DFT results

Crystal	System	Functional	Remark	ΔEB(Zn 2p3/2) relative to the substrate line [eV]	Initial-state contribution to the substrate-referenced zinc 2p3/2 binding-energy shift [eV]	Relaxation contribution to the Zn 2p3/2 chemical shift with respect to the substrate peak [eV]
clean wurtzite ZnO(10-10)	surface Zn atom (bonded to 3 O, and to N of the adsorbate; 0.1 Å above the adsorbate-free surface's top heavy atom; one of 3 alike) beside the adsorbed product of the step Hf(NMe2)3* → Hf(NMe2)2* + NMe2* (earlier: Hf(NMe2)4 dissociates at its bond to NMe2), adsorption density 0.75 nm⁻²	r²SCAN ΔSCF on r²SCAN+rVV10 geometries	its lab check passed, but had no case like this; the product may have lower forms	0.31	0.33	-0.02